Calculated properties

r2SCAN+U predicts that Ba4Mn3HfO12 (R-3m) has a net spin moment of 0.00 μB/atom.
r2SCAN+rVV10 gives PuHgCl<sub>6</sub> (C2/m) a net spin moment of 0.50 μB/atom.
r2SCAN meta-GGA predicts that PdCu<sub>2</sub>LiCl<sub>6</sub> (P1) has a net spin moment of 0.10 μB/atom.
r2SCAN+rVV10 gives BaCaMnTe3 (Pnma) a net spin moment of 0.00 μB/atom.
r2SCAN meta-GGA gives In<sub>3</sub>PtTi<sub>12</sub> (P4/mmm) a net spin moment of 1.04 μB/atom.
r2SCAN meta-GGA gives Hf3Mn2Si3 (Cmcm) a net spin moment of 0.00 μB/atom.
r2SCAN+U gives RaPuO<sub>4</sub>(OH)·H<sub>2</sub>O (P-1) a net spin moment of 0.00 μB/atom.
r2SCAN meta-GGA gives La3FeAg (C2/m) a net spin moment of 0.46 μB/atom.
r2SCAN+U+rVV10 gives CrAgCs<sub>2</sub>I<sub>6</sub> (Fm-3m) a net spin moment of 0.00 μB/atom.
r2SCAN meta-GGA gives Pu<sub>3</sub>PdCs<sub>2</sub>O<sub>12</sub> (C2/m) a net spin moment of 0.22 μB/atom.
r2SCAN+U predicts that CrY<sub>2</sub>Na<sub>3</sub>O<sub>6</sub> (C2/m) has a net spin moment of 0.25 μB/atom.
r2SCAN+U+rVV10 predicts that V<sub>5</sub>NaBr<sub>12</sub> (P1) has a net spin moment of 0.44 μB/atom.